crystal; space group; system; functional; enthalpy of formation [eV atom⁻¹]
monoclinic Rh7Ag8SbS16; Cm, No. 8; -; r2SCANh; -0.47
hexagonal PbTi3; P6_3/mmc, No. 194; -; r²SCAN; -0.14
orthorhombic OsSn3Cd4Cu8Te8Se8; Imm2, No. 44; -; r2SCAN+rVV10; -0.24
Tm4N3Se; R-3m; -; HSE; -1.88
CsSmSiS4; P212121; -; HSE; -1.62
cubic Ir6Ti2B; Fm-3m, No. 225; -; r²SCAN; -0.76
orthorhombic BeCoNb; Imma, No. 74; -; GGA-PBEsol; -0.25
Na4Sn3S8; C2/c; -; r²SCAN; -0.90
LiMgCuAl; F-43m; -; GGA-PBEsol; -0.19
tetragonal PbAu3Pd4; I4/mmm, No. 139; -; r²SCAN; -0.19
MnCo5Al6; Cmmm; -; r²SCAN; -0.47
monoclinic RhBi7Sb24Se48; Cm, No. 8; -; r2SCAN+rVV10; -0.29
cubic dirhodium phosphide; Fm-3m, No. 225; -; r²SCAN; -0.84
Ca2AlVO5; Ima2; -; r²SCAN; -3.14
orthorhombic Au16Pd40Ta8Si; Pmmm, No. 47; without spin polarization; r²SCAN; -0.29
tetragonal CoLaB; P4/nmm, No. 129; -; r2SCAN+rVV10; -0.37
orthorhombic Cr3LiO8; Pnnm, No. 58; -; r2SCAN+U; -1.92
CsNiAsO4; R-3; -; r2SCAN+U; -1.66
triclinic Pt4Pd5Mg2; P-1, No. 2; -; r²SCAN; -0.41
rhombohedral Bi6TeO12; R-3, No. 148; -; r2SCANh; -1.24
Pd2HfGa; Fm-3m; -; r²SCAN; -0.75
perovskite sodium antimonate; -; -; r²SCAN; -1.74
hexagonal NiLaSb; P6_3/mmc, No. 194; -; r2SCAN+rVV10; -0.97
triclinic RuAl6Lu17O36; P1, No. 1; -; r²SCAN; -3.56